DFT (LDA) gives a V_Nb (q = 0) center (site 1 of 3) in NbSiC2 (P3m1) (relative to the pure elements, supercell of 48 atoms) (remark: doubtful: it includes the strain energy of another functional's geometry) a formation energy of 4.8 eV.